Sr₁₆Co₇PdMo₈O₄₈ (P1̄, #2) (transition: Curie) was studied in r2SCAN+U fit to orders, where its Curie-Weiss temperature by the fit to orders equals -37 K.